Computed values

| Compound | Space group | Case | Method | Lattice parameter along the a axis [Å] | Lattice parameter b [Å] | Lattice constant c [Å] | ρ [g/cm3] | avg. NN distance r$_{NN}$ [Å] | Shortest Pd–neighbor distance in the first coordination shell [Å] |
|---|---|---|---|---|---|---|---|---|---|
| PdNi$_6$AuIn$_4$ | Pmm2, No. 25 | +1.6% (001) biaxial strain | PBE | 4.490 | 5.275 | 8.755 | 8.927 | 2.569 | 2.530 |